Calculated properties

crystal, case, method, remark, result
"SiMe3Cl adsorbed on bare TiN(111), ending in Ti", "molecular adsorption, coverage 1.08 nm⁻²", vdW-DF2, "at best metastable, as a reacted form is lower in r2SCAN+rVV10", shortest Cl_ads–Ti_surf bond distance 2.62 Å
SiMe3Cl adsorbed on bare rutile TiO2(110), "molecular adsorption, coverage 0.87 nm⁻²", r2SCAN+rVV10, "at best metastable, as a reacted form is lower in r2SCAN+rVV10", shortest Cl_ads–Ti_surf bond distance 2.76 Å; largest Δd(Si-Cl) on adsorption 0.042 Å; largest Δd(Si-C) on adsorption -0.011 Å